Calculations on a near-interface V_Ga at Al₂SiO₅/GaN(0001) (d = 0.8 Å from interface 1 into GaN, (0001) Ga-face of GaN abutting Al₂SiO₅, NN: 3 N + 1 O) with DFT-r2SCAN (remark: one site in one model; a metastable level in HSE06; the defect moves or rebonds away from this site; includes a wider rearrangement of the stack; not converged with the cell's size; the same calculation in HSE06 missed its lab check) yield an Et − Ev (+3/+2), GaN of 0.90 eV and an Et − Ev (+2/+1), GaN of 0.74 eV.

Calculations on C_Ga near the Si₃N₄/GaN heterointerface on the polar faces (0.5 Å into the GaN from its (0001) gallium-face interface with Si₃N₄ (interface 1)) with TASK (remark: one site in one model; a metastable level in HSE06; includes a wider rearrangement of the stack; the same calculation in HSE06 missed its lab check) yield an Et − Ev (0/-1), GaN of 1.93 eV.

Calculations on (V_N + F) near the interface of GaN(0001) with overlying Al₂O₃ (0.9 Å into the GaN from its (0001̄) nitrogen-face interface with Al₂O₃ (interface 2)) with HISS (remark: one site in one model; a metastable level in HSE06; the same calculation in HSE06 missed its lab check) yield an Et − Ev (+2/+1), GaN of 3.76 eV and an Et − Ev (+1/0), GaN of 2.66 eV.

With TASK, we obtain for an Al vacancy near the heterointerface of Al₀.₂₅Ga₀.₇₅N grown pseudomorphically on GaN(0001) (4.2 Å into Al₀.₂₅Ga₀.₇₅N from interface 1, Ga-face (0001) GaN against Al₀.₂₅Ga₀.₇₅N, site bonded to 4 N) (remark: one site in one model; a metastable level in HSE06; the defect moves or rebonds away from this site; the same calculation in HSE06 missed its lab check) an Et − Ev (+3/0), GaN of 0.16 eV.

With DFT-HSE06, we obtain for O_i near the SiO₂/GaN(11̄00) interface (defect bonded to 2 Ga and 1 Si at q = +2 and to 1 Ga and 1 Si at q = -2, located in amorphous SiO₂ 0.7 Å from interface 1) (remark: one site in one model; this method missed its lab check) an Et − Ev (0/-2), GaN of 3.08 eV, a trap level (0/-2) below EC of GaN of 0.13 eV, an ε(0/-2) − E_VBM, a-SiO₂ of 4.00 eV and a (0/-2) charge transition level below the CBM of amorphous SiO₂ of 3.47 eV.

With DFT-r2SCAN, we obtain for an Al vacancy near the heterointerface of Al₀.₅Ga₀.₅N grown pseudomorphically on GaN(0001) (1.6 Å into Al₀.₅Ga₀.₅N from interface 1, Ga-face (0001) GaN against Al₀.₅Ga₀.₅N, site bonded to 4 N) (remark: one site in one model; the same calculation in HSE06 missed its lab check) an Et − Ev (0/-1), GaN of 0.90 eV, an Et − Ev (-1/-2), GaN of 1.31 eV and an Et − Ev (-2/-3), GaN of 1.64 eV.

Calculations on oxygen vacancy near the HfO₂/GaN(0001) interface (1.9 Å from the N-face GaN (0001̄) interface (interface 2) into the amorphous HfO₂, bonded to 2 Hf) with DFT-HSE06 (remark: one site in one model; one charge is only metastable; the glass itself may hold the carrier; this method missed its lab check) yield an Et − Ev (-1/-2), GaN of 3.85 eV, a trap level (-1/-2) below EC of GaN of -0.64 eV, an ε(-1/-2) − E_VBM, a-HfO₂ of 4.63 eV and a (-1/-2) charge transition level below the CBM of amorphous HfO₂ of 0.93 eV.